Compound  Symmetry  Case  Theory  Average volume per atom [Å^3/atom]
Ru2AgCu5  P3m1  +1.5% uniaxial strain along [0001]  PBEsol  13
Y2GeCl2  R-3m  -  vdW-DF3-opt2  26